DFT results

When CsLa2CuTeSe3 (space group Cmcm, no. 63) is calculated with r2SCAN+rVV10, the average QTAIM atomic volume of Cs is 37.0 Å3, the average QTAIM atomic volume of La is 22.4 Å3, the average QTAIM atomic volume of Cu is 15.9 Å3, the average QTAIM atomic volume of Te is 50.3 Å3 and the average QTAIM atomic volume of Se is 34.8 Å3.
When SrHgRe2O8 (space group C2/m) is calculated with r2SCAN+rVV10, the average QTAIM atomic volume of Sr is 17.3 Å3, the average QTAIM atomic volume of Hg is 38.8 Å3, the average QTAIM atomic volume of Re is 12.4 Å3 and the average QTAIM atomic volume of O is 20.0 Å3.
When Hf2ZrNiPd3As4 (space group Pm) is calculated with r2SCAN, the average QTAIM atomic volume of Hf is 13.8 Å3, the average QTAIM atomic volume of Zr is 13.9 Å3, the average QTAIM atomic volume of Ni is 13.5 Å3, the average QTAIM atomic volume of Pd is 17.9 Å3 and the average QTAIM atomic volume of As is 20.9 Å3.
When TlGeSbSe3 (space group P21/m, no. 11) is calculated with r2SCAN+rVV10, the average QTAIM atomic volume of Tl is 30.2 Å3, the average QTAIM atomic volume of Ge is 18.9 Å3, the average QTAIM atomic volume of Sb is 21.2 Å3 and the average QTAIM atomic volume of Se is 31.5 Å3.
When TlSn2Br5 (space group I4/mcm) is calculated with r2SCAN+rVV10, the average QTAIM atomic volume of Tl is 30.1 Å3, the average QTAIM atomic volume of Sn is 23.0 Å3 and the average QTAIM atomic volume of Br is 33.7 Å3.
When EuNiH3 (space group Pm-3m, no. 221) is calculated with r2SCAN, the average QTAIM atomic volume of Eu is 17.3 Å3, the average QTAIM atomic volume of Ni is 12.5 Å3 and the average QTAIM atomic volume of H is 5.7 Å3.
We ran r2SCAN on Mn2Au6In (space group C2/m, no. 12) and found that its average QTAIM atomic volume of Mn is 11.4 Å3, its average QTAIM atomic volume of Au is 20.1 Å3 and its average QTAIM atomic volume of In is 15.3 Å3.
When FrGdS4 (space group P4/nbm, no. 125) is calculated with r2SCAN+rVV10, the average QTAIM atomic volume of Fr is 40.6 Å3, the average QTAIM atomic volume of Gd is 16.2 Å3 and the average QTAIM atomic volume of S is 24.9 Å3.
When V2Cl3F (space group C2/m, no. 12) is calculated with r2SCAN+U+rVV10, the average QTAIM atomic volume of V is 11.0 Å3, the average QTAIM atomic volume of Cl is 27.3 Å3 and the average QTAIM atomic volume of F is 14.2 Å3.
When YMg30CoO32 (space group P4/mmm, no. 123) is calculated with r2SCAN+U, the average QTAIM atomic volume of Y is 11.0 Å3, the average QTAIM atomic volume of Mg is 4.5 Å3, the average QTAIM atomic volume of Co is 11.0 Å3 and the average QTAIM atomic volume of O is 14.2 Å3.
When CrIrAl5 (space group P4/mmm, no. 123) is calculated with r2SCAN, the average QTAIM atomic volume of Cr is 14.4 Å3, the average QTAIM atomic volume of Ir is 38.2 Å3 and the average QTAIM atomic volume of Al is 11.8 Å3.
We ran r2SCAN+rVV10 on CH6Br3HgP (space group P1, no. 1) and found that its average QTAIM atomic volume of Hg is 23.7 Å3, its average QTAIM atomic volume of C is 13.6 Å3, its average QTAIM atomic volume of P is 8.3 Å3, its average QTAIM atomic volume of H is 7.9 Å3 and its average QTAIM atomic volume of Br is 38.2 Å3.
We ran r2SCAN+rVV10 on LaZn3As3 (space group P63/m, no. 176) and found that its average QTAIM atomic volume of La is 21.9 Å3, its average QTAIM atomic volume of Zn is 16.6 Å3 and its average QTAIM atomic volume of As is 29.1 Å3.
When La2In3Bi3 (space group Pmmm) is calculated with r2SCAN+rVV10, the average QTAIM atomic volume of La is 23.8 Å3, the average QTAIM atomic volume of In is 27.7 Å3 and the average QTAIM atomic volume of Bi is 33.5 Å3.
We ran r2SCAN on SrRuAgP (space group P4/nmm, no. 129) and found that its average QTAIM atomic volume of Sr is 20.0 Å3, its average QTAIM atomic volume of Ru is 16.7 Å3, its average QTAIM atomic volume of Ag is 28.5 Å3 and its average QTAIM atomic volume of P is 22.0 Å3.
We ran r2SCAN on Sc5Mg2Fe2 (space group Cmce) and found that its average QTAIM atomic volume of Sc is 15.4 Å3, its average QTAIM atomic volume of Mg is 31.6 Å3 and its average QTAIM atomic volume of Fe is 27.6 Å3.
We ran r2SCAN on FePd2Se2 (space group Ibam, no. 72) and found that its average QTAIM atomic volume of Fe is 10.6 Å3, its average QTAIM atomic volume of Pd is 16.7 Å3 and its average QTAIM atomic volume of Se is 19.8 Å3.
When CuAl (space group P4/nmm, no. 129) is calculated with r2SCAN, the average QTAIM atomic volume of Cu is 16.8 Å3 and the average QTAIM atomic volume of Al is 9.7 Å3.
We ran r2SCAN+U on Bi5V2O12 (space group C2) and found that its average QTAIM atomic volume of Bi is 17.8 Å3, its average QTAIM atomic volume of V is 6.8 Å3 and its average QTAIM atomic volume of O is 13.9 Å3.
We ran r2SCAN+rVV10 on AgIn3P2Se2 (space group P-4m2, no. 115) and found that its average QTAIM atomic volume of Ag is 23.8 Å3, its average QTAIM atomic volume of In is 21.4 Å3, its average QTAIM atomic volume of P is 29.7 Å3 and its average QTAIM atomic volume of Se is 32.5 Å3.
We ran r2SCAN on Ce3AuS6 (space group Cmc21) and found that its average QTAIM atomic volume of Ce is 19.0 Å3, its average QTAIM atomic volume of Au is 25.0 Å3 and its average QTAIM atomic volume of S is 26.2 Å3.
We ran r2SCAN on TiVCAs (space group P63mc, no. 186) and found that its average QTAIM atomic volume of Ti is 8.9 Å3, its average QTAIM atomic volume of V is 8.8 Å3, its average QTAIM atomic volume of C is 12.4 Å3 and its average QTAIM atomic volume of As is 19.8 Å3.
When Sr2FeNbO6 (space group P21/c) is calculated with r2SCAN+U, the average QTAIM atomic volume of Sr is 15.8 Å3, the average QTAIM atomic volume of Fe is 7.4 Å3, the average QTAIM atomic volume of Nb is 8.7 Å3 and the average QTAIM atomic volume of O is 12.9 Å3.
We ran r2SCAN on Cr5Ga (space group Cmmm, no. 65) and found that its average QTAIM atomic volume of Cr is 12.8 Å3 and its average QTAIM atomic volume of Ga is 15.4 Å3.